formula, space group, case, theory, adsorption energy E_ads of CO calculated with the HSE06 hybrid functional [eV]
(110)-oriented Ag₂AlBSe₄ surface, I4̄, -, the study of adsorption in HSE06 (starting from r2SCAN's structures), -1.23
Zn3BeTe4, I-42m, "(102) surface, slab: large", the study of adsorption in HSE06 (starting from r2SCAN+rVV10's structures), -0.67
(010)-oriented CuSi₂P₃ surface, Cc, slab: large, the study of adsorption in HSE06 (starting from r2SCAN's structures), -0.55
PdPt2Sn3S3, Pca21, "(010) surface, slab: large", the study of adsorption in HSE06 (starting from r2SCAN+rVV10's structures), -0.64